First-principles data

CrAg3O4F (space group P-43m)
functional: r2SCAN shifted to the HSE06 gap
refractive index n (λ → ∞): 2.33
high-frequency dielectric constant: 5.42
optical constant n at 589 nm: 2.56
direct absorption onset at α = 1 μm⁻¹: 2.97 eV
calculated E_onset − Eg: 0.50 eV
direct absorption onset at α = 10 μm⁻¹: 3.01 eV

α-Sm2S3 (space group Pnma)
functional: r2SCAN shifted to the HSE06 gap
refractive index n (λ → ∞): 2.65
high-frequency dielectric constant: 7.02
optical constant n at 589 nm: 2.88
zero-frequency electronic birefringence Δn(0): 0.035
refractive-index anisotropy at 589 nm: 0.042
direct absorption onset at α = 1 μm⁻¹: 2.06 eV

BrF4·2HF (space group Pc)
functional: r2SCAN+rVV10 shifted to the HSE06 gap
refractive index n (λ → ∞): 1.60
high-frequency dielectric constant: 2.56
optical constant n at 589 nm: 1.64
zero-frequency electronic birefringence Δn(0): 0.189
refractive-index anisotropy at 589 nm: 0.207
direct absorption onset at α = 1 μm⁻¹: 2.68 eV

Al2AsSe4 (space group P4/nnc)
functional: r2SCAN+rVV10 shifted to the HSE06 gap
refractive index n (λ → ∞): 2.89
high-frequency dielectric constant: 8.37
optical constant n at 589 nm: 3.33
zero-frequency electronic birefringence Δn(0): 0.466
refractive-index anisotropy at 589 nm: 0.807
direct absorption onset at α = 1 μm⁻¹: 2.57 eV

In2SrBa2As4 (space group C2/m)
functional: r2SCAN+rVV10 shifted to the HSE06 gap
refractive index n (λ → ∞): 3.28
high-frequency dielectric constant: 10.7
optical constant n at 589 nm: 3.70
zero-frequency electronic birefringence Δn(0): 0.364
refractive-index anisotropy at 589 nm: 0.273
direct absorption onset at α = 1 μm⁻¹: 0.94 eV

In2Tl3NaBr6 (space group C2/m)
functional: r2SCAN+rVV10 shifted to the HSE06 gap
refractive index n (λ → ∞): 2.24
high-frequency dielectric constant: 5.01
optical constant n at 589 nm: 2.42
zero-frequency electronic birefringence Δn(0): 0.024
refractive-index anisotropy at 589 nm: 0.014
direct absorption onset at α = 1 μm⁻¹: 2.49 eV

Cu2TbNdO2Se2 (space group P4mm)
functional: r2SCAN shifted to the HSE06 gap
refractive index n (λ → ∞): 2.59
high-frequency dielectric constant: 6.70
optical constant n at 589 nm: 2.77
zero-frequency electronic birefringence Δn(0): 0.097
refractive-index anisotropy at 589 nm: 0.150
direct absorption onset at α = 1 μm⁻¹: 2.48 eV

NbRbFr2F6 (space group Fm-3m)
functional: r2SCAN shifted to the HSE06 gap
refractive index n (λ → ∞): 1.55
high-frequency dielectric constant: 2.40
optical constant n at 589 nm: 1.56
direct absorption onset at α = 1 μm⁻¹: 4.05 eV
calculated E_onset − Eg: 1.87 eV
direct absorption onset at α = 10 μm⁻¹: 8.59 eV

PuCu2K2Se4 (space group C2/m)
functional: r2SCAN+rVV10 shifted to the HSE06 gap
refractive index n (λ → ∞): 3.01
high-frequency dielectric constant: 9.03
optical constant n at 589 nm: 2.37
zero-frequency electronic birefringence Δn(0): 1.018
refractive-index anisotropy at 589 nm: 0.632
direct absorption onset at α = 1 μm⁻¹: 0.85 eV

HfO6S (space group Pnma)
functional: r2SCAN shifted to the HSE06 gap
refractive index n (λ → ∞): 1.68
high-frequency dielectric constant: 2.83
optical constant n at 589 nm: 1.70
zero-frequency electronic birefringence Δn(0): 0.011
refractive-index anisotropy at 589 nm: 0.011
Abbe number (νd): 60

Bi2Ni2TiMg (space group I-42d)
functional: r2SCAN shifted to the HSE06 gap + SOC
refractive index n (λ → ∞): 5.07
high-frequency dielectric constant: 25.7
optical constant n at 589 nm: 4.11
zero-frequency electronic birefringence Δn(0): 0.029
refractive-index anisotropy at 589 nm: 0.170
direct absorption onset at α = 1 μm⁻¹: 0.71 eV

Am2RaK2O7 (space group I4/mmm)
functional: r2SCAN shifted to the HSE06 gap
refractive index n (λ → ∞): 2.10
high-frequency dielectric constant: 4.42
optical constant n at 589 nm: 2.20
zero-frequency electronic birefringence Δn(0): 0.060
refractive-index anisotropy at 589 nm: 0.047
Abbe number (νd): 12

Cr2Y2O7 (space group I4_1/a)
functional: r2SCAN+U shifted to the HSE06 gap
refractive index n (λ → ∞): 2.46
high-frequency dielectric constant: 6.06
optical constant n at 589 nm: 2.89
zero-frequency electronic birefringence Δn(0): 0.002
refractive-index anisotropy at 589 nm: 0.015
direct absorption onset at α = 1 μm⁻¹: 2.27 eV

GaIn5Cl8 (space group F-43m)
functional: r2SCAN+rVV10 shifted to the HSE06 gap
refractive index n (λ → ∞): 1.97
high-frequency dielectric constant: 3.87
optical constant n at 589 nm: 2.06
Abbe number (νd): 13
direct absorption onset at α = 1 μm⁻¹: 3.75 eV
calculated E_onset − Eg: 0.15 eV

C14H10O5 (space group C2/c)
functional: r2SCAN+rVV10 shifted to the HSE06 gap
refractive index n (λ → ∞): 1.79
high-frequency dielectric constant: 3.22
optical constant n at 589 nm: 1.85
zero-frequency electronic birefringence Δn(0): 0.347
refractive-index anisotropy at 589 nm: 0.396
Abbe number (νd): 17

ScWF6 (space group R-3)
functional: r2SCAN+U shifted to the HSE06 gap
refractive index n (λ → ∞): 1.57
high-frequency dielectric constant: 2.47
optical constant n at 589 nm: 1.60
zero-frequency electronic birefringence Δn(0): 0.011
refractive-index anisotropy at 589 nm: 0.014
Abbe number (νd): 24